Crystal & System & Functional & Remark & Bader charge of I (ground state) [e] \\
\hline
pristine CoSi$_2$(111) terminated by a complete Si–Co–Si triple layer & I atom (bonded to Si) of intact adsorbed SiI4, adsorbed at an areal density of 0.91/nm² & r²SCAN on r²SCAN+rVV10 geometries & at best metastable, as a reacted form is lower & -0.43 \\